- Ti$_{3}$FeC in Cmcm, no. 63: r2SCAN largest spin moment within a sphere 2.18 μB
- Mn$_{2}$PdAu in Pmmm, no. 47: r2SCAN largest spin moment within a sphere 4.14 μB
- tetragonal Na$_{2}$CoP$_{2}$O$_{7}$: r²SCAN+U largest spin moment within a sphere 2.52 μB, best other order less best altermagnet -0.3 meV per magnetic atom
- La$_{12}$Co$_{5}$Zn in Immm, no. 71: r2SCAN largest spin moment within a sphere 1.55 μB